Calculated properties

We ran DFT-PBEsol on Ag2ZnSnS4 (space group C2) and found that its relative energy vs. I4̄2m ordering is -18.28 meV per atom.
We ran SCAN on PtPbO₄ (space group I4₁md, no. 109) (remark: doubtful) and found that its reciprocal of the direction-averaged inverse hole effective mass is 2.371 m_e.